DFT results

Calculations on orthorhombic Sr4SSe3 (space group Pmmm, no. 47) with r2SCAN+D3(BJ) (remark: without LO-TO splitting) yield a top zone-centre optical mode of 214 cm^-1.

With SCAN, we obtain for triclinic ZnFeP2O7 (space group P1, no. 1) a largest local spin magnetic moment μ_spin of 3.667 μB.

Calculations on orthorhombic Ag2InF5 (space group Immm, no. 71) with HSE06+BSE yield a binding energy of the first direct exciton of 1.055 eV.

With r2SCAN meta-GGA, we obtain for tetragonal SrSnC (space group P4/nmm, no. 129) a formation energy of 0.2 eV per atom.

Calculations on rhombohedral Cu3VS3Se (space group R3m, no. 160) (uniaxial [11-20] strain of +0.75%) with WC yield a theoretical band gap E_g of 0.9 eV.

With HSE06 hybrid DFT, we obtain for trigonal AgGeBi (space group P3m1, no. 156) (remark: doubtful) a theoretical band gap E_g of 0.0 eV.

With DFT-LDA, we obtain for monoclinic Cd3Sc3Bi3SeS2 (space group Cm, no. 8) a mean density of states in a window of roughly ±0.4 eV centred on E_F of 0.442 states/eV per atom.

Calculations on cubic CsRbNaAlH6 (space group F-43m, no. 216) with PBEsol+D3(BJ) (remark: doubtful: it includes the strain energy of another functional's geometry) yield a Rb2NaAlH6–Cs2NaAlH6 mixing energy (Fm-3m endmembers as reference) of 3.298 meV/atom.